| Crystal | Theory | Energy change from the start [eV] |
|---|---|---|
| Si: the Si(001) surface with 1 C, 2 Cl and 1 Si added, structure d6a24f | PBEsol | -1.53 |